r2SCAN+U gives Cs4Pb3PuBr12 (space group C2/m) an energy of formation of -1.61 eV/atom.